Calculated properties

Cd1 Se3 Zn2 (I$\bar{4}$m2, no. 119) / PBEsol / density: 5.481 g/cm³ / mean distance to the nearest neighbour: 2.480 Å / lattice constant a: 4.077 Å / mean distance from the Cd site to its 4 nearest neighbours: 2.618 Å
Pt2CuAl (I-4m2) / PBEsol / density: 14.40 g/cm³ / mean distance to the nearest neighbour: 2.647 Å / lattice constant a: 3.743 Å / lattice constant c: 7.911 Å / mean distance from the Pt site to its 12 nearest neighbours: 2.698 Å